[DFT-LDA] tetragonal ZrNbFe₂ (P4/mmm, tetragonal) (remark: doubtful: it includes the strain energy of another functional's geometry): ΔHf = -0.15 eV/atom
[WC] ZrPtIn (P-62m) (remark: without LO-TO splitting): top zone-centre optical mode = 207 cm⁻¹
[PET-OMAD-S (machine-learned potential)] MoGe (P4/nmm): stiffness matrix element C44 = 155.3 GPa, ν (Hill average) = 0.250, longitudinal sound speed in the polycrystalline material = 5.991 km/s, transverse wave speed cT in a polycrystalline solid = 3.457 km/s, ΘD (elastic) = 464.4 K
[DFT (PBEsol)] monoclinic BiSb₃O₈ (C2, monoclinic), (001) plane strained biaxially by +2%: min. optical phonon freq. at Γ (imag. as negative) = 51.99 cm⁻¹, mean high-frequency relative permittivity = 5.617, polarization-averaged long-wavelength refractive index = 2.370
[hybrid DFT (HSE06)] La2NdYPd4 (Cm): N(E) within ~0.4 eV of EF = 0.559 states/eV per atom, spin polarization around the Fermi energy = 3.09 %, maximum local spin moment = 2.902 Bohr magnetons
[WC] tetragonal TiZr₅N₆ (P4/mmm, tetragonal): N(E) within ~0.4 eV of EF = 0.355 states/eV per atom
[DFT (PBEsol)] BaSn2O3 (C2/c): transverse wave speed cT in a polycrystalline solid = 1.777 km/s, ΘD (elastic) = 217.2 K
[hybrid DFT (HSE06)] orthorhombic Sn₄PbS₂Se₃ (Imm2, orthorhombic) (remark: doubtful: the cell and its end members may not have kept one structure): excess enthalpy over a mechanical mixture of Immm Pb₅S₂Se₃ and Immm Sn₅S₂Se₃ = -2.507 meV/atom
[PET-OMat-S (machine-learned potential)] rhombohedral InB₄AsSb₄ (R3m, rhombohedral): ΔHf = 0.34 eV/atom
[DFT (r2SCAN)] AlB2P2As (Imm2), +1% biaxial strain in the (100) plane: E_strain = 2.823 meV/atom, ⟨σ∥⟩ (tension positive) = 3.061 GPa
[HSE06+BSE] rhombohedral CdZnSn₂O₆ (R3, rhombohedral), fixed CoZnSn₂O₆ cell: refractive index at 589 nm including excitonic effects = 2.053
[DFT-LDA] trigonal Mg₂CdZn₃Te₆ (P3m1, trigonal), (0001) plane strained biaxially by +1.6%: atomic volume = 30.9 Å³/atom